First-principles data

Within r2SCAN+rVV10, AgFr2I6Tl (space group Fm-3m, No. 225) is found to have an unscreened free-electron (Drude) plasma energy of 1.66 eV, a lowest-energy plasmon of 13.02 eV, a total solar absorptance of an opaque surface of 79 %, a luminous transmittance of a 10 nm thick film of 82 % and an average interband dielectric loss factor ε″ over the 800–2500 nm band of 6.4. Within DFT (r2SCAN), AuNb5Ta4 (space group P4/mmm, No. 123) is found to have an unscreened free-electron (Drude) plasma energy of 5.60 eV, a lowest principal unscreened plasma frequency of 4.51 eV, a lowest-energy plasmon of 20.24 eV, a Q_LSP (−ε′/ε″) at 633 nm of 0.44, a total solar absorptance of an opaque surface of 33 % and a luminous transmittance of a 10 nm thick film of 26 %. BIrNi (space group F-43m, No. 216) was studied in DFT (r2SCAN), where its unscreened free-electron (Drude) plasma energy equals 7.79 eV, its lowest-energy plasmon equals 19.05 eV, its Q_LSP (−ε′/ε″) at 633 nm equals 0.55, its total solar absorptance of an opaque surface equals 31 %, its luminous transmittance of a 10 nm thick film equals 25 % and its average interband dielectric loss factor ε″ over the 800–2500 nm band equals 27. Mg2Rh4SnZr (space group P4/mmm, No. 123) was studied in DFT (r2SCAN), where its unscreened free-electron (Drude) plasma energy equals 3.37 eV, its lowest principal unscreened plasma frequency equals 3.21 eV, its lowest-energy plasmon equals 15.42 eV, its total solar absorptance of an opaque surface equals 47 %, its luminous transmittance of a 10 nm thick film equals 22 % and its spectral width of the indefinite-permittivity range equals 0.00 eV. Within DFT (r2SCAN), Hf3NbZn12 (space group P4/mmm, No. 123) is found to have an unscreened free-electron (Drude) plasma energy of 4.28 eV, a lowest principal unscreened plasma frequency of 3.79 eV, a lowest-energy plasmon of 14.65 eV, a Q_LSP (−ε′/ε″) at 633 nm of 0.18, a total solar absorptance of an opaque surface of 44 % and a luminous transmittance of a 10 nm thick film of 37 %. NbRu2Ta6 (space group C2/m, No. 12) was studied in DFT (r2SCAN), where its unscreened free-electron (Drude) plasma energy equals 5.00 eV, its lowest principal unscreened plasma frequency equals 4.67 eV, its lowest-energy plasmon equals 15.61 eV, its Q_LSP (−ε′/ε″) at 633 nm equals 0.09, its total solar absorptance of an opaque surface equals 35 % and its luminous transmittance of a 10 nm thick film equals 15 %. Within DFT (r2SCAN), AuRh3Y2 (space group R-3m, No. 166) is found to have an unscreened free-electron (Drude) plasma energy of 4.08 eV, a lowest principal unscreened plasma frequency of 3.95 eV, a Q_LSP (−ε′/ε″) at 633 nm of 0.07, a total solar absorptance of an opaque surface of 36 %, a luminous transmittance of a 10 nm thick film of 17 % and a spectral width of the indefinite-permittivity range of 0.00 eV. Within DFT (r2SCAN), AlNi5Zn2 (space group I4/mmm, No. 139) is found to have an unscreened free-electron (Drude) plasma energy of 4.09 eV, a lowest principal unscreened plasma frequency of 3.62 eV, a lowest-energy plasmon of 15.64 eV, a Q_LSP (−ε′/ε″) at 633 nm of 0.63, a total solar absorptance of an opaque surface of 36 % and a luminous transmittance of a 10 nm thick film of 31 %. AgAu2SnTe4 (space group I-42m, No. 121) was studied in r2SCAN+rVV10, where its unscreened free-electron (Drude) plasma energy equals 3.08 eV, its lowest principal unscreened plasma frequency equals 2.96 eV, its lowest-energy plasmon equals 12.39 eV, its total solar absorptance of an opaque surface equals 65 %, its luminous transmittance of a 10 nm thick film equals 55 % and its spectral width of the indefinite-permittivity range equals 0.00 eV. NiPd4Cu (space group P4/mmm) was studied in DFT (r2SCAN), where its unscreened free-electron (Drude) plasma energy equals 6.19 eV, its lowest principal unscreened plasma frequency equals 5.58 eV, its lowest-energy plasmon equals 7.80 eV, its Q_LSP (−ε′/ε″) at 633 nm equals 0.83, its total solar absorptance of an opaque surface equals 27 % and its luminous transmittance of a 10 nm thick film equals 25 %. rock-salt HoPo was studied in r2SCAN+rVV10, where its unscreened free-electron (Drude) plasma energy equals 5.59 eV, its lowest-energy plasmon equals 13.58 eV, its Q_LSP (−ε′/ε″) at 633 nm equals 0.40, its total solar absorptance of an opaque surface equals 46 %, its luminous transmittance of a 10 nm thick film equals 71 % and its average interband dielectric loss factor ε″ over the 800–2500 nm band equals 5.7. Rh6SbW (space group P4/mmm, No. 123) was studied in DFT (r2SCAN), where its unscreened free-electron (Drude) plasma energy equals 3.64 eV, its lowest principal unscreened plasma frequency equals 3.09 eV, its Q_LSP (−ε′/ε″) at 633 nm equals 0.01, its total solar absorptance of an opaque surface equals 34 %, its luminous transmittance of a 10 nm thick film equals 8 % and its spectral width of the indefinite-permittivity range equals 0.00 eV.